crystal; functional; result
atomic oxygen on a -3.5% strained Pd(111) surface; the mean of r2SCAN and BEEF-vdW; "adsorption energy E_ads of O at 1/4 monolayer -1.14 eV; perpendicular stretch frequency ν_⊥ of O adatoms at 1/4 ML 482 cm^-1; energy to exchange the top two layers with adsorbed oxygen 0.00 eV atom⁻¹"
P for Si in plane 1 (site 3, with 4 Ti and 2 Si as neighbours) at a contact of amorphous Ti0.50(Si,Ge)0.50 on Si0.5Ge0.5, sample 6; r2SCAN (VASP, relaxed); "dopant segregation energy referenced to the bulk -1.54 eV; change in electron Schottky barrier height 0.001 eV; dopant-induced volume change -2.64 Å³"
As in a void on the film side of the a-Ti0.50Si0.50/Si interface (sample 1, site 2, coordinated by 2 Ti and 6 Si); r2SCAN; "dopant-induced volume change 18.2 Å³; post-dopant-removal residual energy 0.90 eV; size of the volume change retained after the dopant is taken out 9.7 Å³"
Σ19(331) Cu GB (variant 2) with C_i at site 1; r2SCAN; "E_seg per defect -0.72 eV; GB energy 0.7 J/m²; GB excess volume 0.344 Å"
oxygen adsorbed on a single atomic layer of tantalum on niobium (110); RPA (VASP); incremental adsorption energy of O from 1/2 to 1 ML coverage -3.99 eV
Al substituting for Si in plane 5 (site 2, 4 Si neighbors) at the a-Ti0.50Si0.50/Si interface, sample 20; r2SCAN; "dopant-induced volume change 2.35 Å³; post-dopant-removal residual energy 0.00045 eV; size of the volume change retained after the dopant is taken out 0.20 Å³"
a Σ13(320) grain boundary in Cu; PET-MAD (a learned potential, grain ang: 22, relaxed ang: 15); "GB energy 0.82 J/m²; GB excess volume 0.217 Å"
(11-24) ruthenium grain boundary (form 2) with both the spacious and the compressed lattice site vacant; r2SCAN (our DFT code, on a learned potential's structure, mesh ang: 32); "E_seg per defect -1.42 eV; GB energy 3.552 J/m²"
B substituting for Si in plane 5 (site 2, 4 Si neighbors) at the a-Ti0.50Si0.50/Si interface, sample 20; r2SCAN (VASP, relaxed); "dopant segregation energy referenced to the bulk -0.21 eV; change in electron Schottky barrier height 1.163 eV; dopant-induced volume change -11.1 Å³"
atomic oxygen on the Rh(111) surface following a 1000 L O2 exposure at 250 K; BEEF-vdW (VASP); "ΔE_ads for the last O atoms to adsorb -1.22 eV; average O adsorption energy -1.52 eV"
oxygen on the Re(0001)-supported Ru monolayer following 300 L O2 exposure at 600 K; r2SCAN (VASP); "ΔE_ads for the last O atoms to adsorb -2.15 eV; average O adsorption energy -2.54 eV"
Σ13(510) Mo grain boundary with O at interstitial site 1; r2SCAN; "E_seg per defect -2.24 eV; GB energy 0.54 J/m²; GB excess volume 0.315 Å; area-specific resistance 0.911 fΩ m²"
O-Si⁴⁺-O pathway for silicon migration around site 25 in glassy SiO2 strained by +1.5% (model E, θ(Si-O-Si) = 120° and 124°); HSE06; "ΔE of the hop 0.520 eV; hopping barrier 1.63 eV"
substitutional S on Si site 1 (1 Ge and 3 Si neighbours) in plane 1 of the a-Ti0.50(Si,Ge)0.50/Si0.5Ge0.5 contact (wide sample 6); HSE06 + SOC; "dopant segregation energy referenced to the bulk -2.01 eV; change in electron Schottky barrier height -0.311 eV"
Mo Σ3(112) grain boundary with S substituted at the loose site (2× supercell); r2SCAN (VASP, on a learned potential's structure, cutoff ev: 450, mesh ang: 32, semicore: True); E_seg per defect -0.91 eV
H3Si–OCH3 + HF; CCSD(T) (PySCF, jul-cc-pV(D+d)Z); reaction barrier 0.608 eV